TiSnSe4 (titanium tin selenide) (Imma, No. 74) by PBE → unit cell dimension a 7.151 angstrom, unit-cell edge length b 7.898 angstrom, cell parameter along the c axis 11.01 angstrom, D_calc 5.156 g/cm³, ⟨d_NN⟩ 2.615 angstrom, smallest interatomic separation 2.578 angstrom
HfZr5CN5 (Cm, No. 8) by r2SCAN → mean bond length at the Hf site for 6-fold coordination 2.275 angstrom, mean bond length at the Zr site for 6-fold coordination 2.303 angstrom
Sr2TiSnO6 (strontium titanium tin oxide) (I4/m, No. 87), (100) face, 8.5 Å film by PBE → E_vac − E_CBM 3.72 eV
MgZn2O3 (magnesium zinc oxide) (P3m1, No. 156), neutral native zinc interstitial (Zn_{i}), under +0.75% of biaxial strain in the (0001) plane ({111} on the underlying cubic axes), 24-atom cell, from the pure elements by LDA (remark: doubtful: it includes the strain energy of another functional's geometry) → formation enthalpy 2.85 eV